Calculated properties

compound & symmetry & system & theory & remark & result \\
\hline
LaCoAl4 & Pmma & electrons & r2SCAN+SOC & The undoped crystal's own electrons and holes change the coefficient by 10 μV/K or more up to 10²¹ per cm³ at 300 K, up to 10²¹ at 600 K and up to 10²¹ at 900 K, and the second set's often at heavier doping and lower temperature too. Those values hang on the overlap, and on giving electrons and holes the same relaxation time. HSE06 gives these bands no gap & maximum S²σ/τ at 300 K 6.7 ×10¹⁰ W/(m K² s); maximum S²σ/τ at 600 K 11 ×10¹⁰ W/(m K² s); maximum S²σ/τ at 900 K 9.7 ×10¹⁰ W/(m K² s) \\
ordered Mg$_{0.25}$Cd$_{0.75}$O & P$\bar{4}$3m & holes & HSE06+SOC & - & maximum S²σ/τ at 300 K 49 ×10¹⁰ W/(m K² s); maximum S²σ/τ at 600 K 72 ×10¹⁰ W/(m K² s); maximum S²σ/τ at 900 K 78 ×10¹⁰ W/(m K² s) \\
SrGa$_{2}$O(BO$_{3}$)$_{2}$ & R32 & holes & r2SCAN+SOC & The holes are so heavy that they may hop rather than move in bands, which the calculation assumes & maximum S²σ/τ at 300 K 4.6 ×10¹⁰ W/(m K² s); maximum S²σ/τ at 600 K 3.2 ×10¹⁰ W/(m K² s); maximum S²σ/τ at 900 K 2.4 ×10¹⁰ W/(m K² s) \\
RbAlAs$_{2}$O$_{7}$ & P$\bar{1}$ & conduction electrons & HSE06+SOC & - & maximum S²σ/τ at 300 K 2.8 ×10¹⁰ W/(m K² s); maximum S²σ/τ at 600 K 7.8 ×10¹⁰ W/(m K² s); maximum S²σ/τ at 900 K 14 ×10¹⁰ W/(m K² s) \\
yttrium fluoride & P6$_{3}$/m & holes & r2SCAN+SOC & - & maximum S²σ/τ at 300 K 12 ×10¹⁰ W/(m K² s); maximum S²σ/τ at 600 K 18 ×10¹⁰ W/(m K² s); maximum S²σ/τ at 900 K 21 ×10¹⁰ W/(m K² s) \\
silver tin fluoride AgSnF$_{5}$ & C2/c & holes & HSE06+SOC & The holes are so heavy that they may hop rather than move in bands, which the calculation assumes & maximum S²σ/τ at 300 K 8.1 ×10¹⁰ W/(m K² s); maximum S²σ/τ at 600 K 8.5 ×10¹⁰ W/(m K² s); maximum S²σ/τ at 900 K 8.0 ×10¹⁰ W/(m K² s) \\
AgCuGa2Se4 & I-4 & holes & HSE06+SOC & - & maximum power factor per unit relaxation time (PF/τ) for Seebeck magnitudes ≥ 100 μV/K at 300 K 7.4 ×10¹⁰ W/(m K² s) \\
ordered CaTe$_{0.5}$Se$_{0.25}$S$_{0.25}$ & P2/m & holes & HSE06+SOC & - & maximum power factor per unit relaxation time (PF/τ) for Seebeck magnitudes ≥ 100 μV/K at 600 K 7.8 ×10¹⁰ W/(m K² s); maximum power factor per unit relaxation time (PF/τ) for Seebeck magnitudes ≥ 100 μV/K at 900 K 17 ×10¹⁰ W/(m K² s) \\